Computed values

Compound, Case, Method, Remark, Vacuum-referenced CBM projected on the upper half of the slab [eV]
otherwise bare (10-10) surface of β-Si3N4 with 4.5 Cl adatoms per nm², A = 1.32 nm² per surface cell, r2SCAN+rVV10, "a rebuilt layer, which a real surface needn't reach", -5.55
"amorphous SiO2 with OH (rearranged, 2.8 HF adsorbed per nm²)", A = 1.45 nm² per surface cell, r2SCAN+rVV10, "a rebuilt layer, which a real surface needn't reach; one patch of a glass that a learned potential made", -2.07
rearranged variant of OH/a-Al2O3 after 0.9 Br-for-OH substitutions per nm², A = 1.11 nm² per surface cell, HSE06//r2SCAN+rVV10, "a rebuilt layer, which a real surface needn't reach; one patch of a glass that a learned potential made", -2.04